Computed values

bare (110)-oriented molybdenum surface, surface Mo atom (bonded to H and 10 Mo; level with the adsorbate-free surface's top heavy atom; one of 2 alike) beside reacted MeSH (split into CH3S (on Mo) and H (on Mo)), at a coverage of 0.89/nm² by r2SCAN+rVV10 (remark: other products may be lower) -> bond length Mo-H 2.05 Å, shortest bond length Mo-Mo 2.67 Å, longest bond length Mo-Mo 3.15 Å